{"formula": "Ca2Pt2Sn", "sg": "C2/m", "case": "As substituting for Sn, 1 in 6", "xc": "HSE12s", "electronic density of states near the Fermi level (within about 0.4 eV) [states/eV per atom]": 0.338}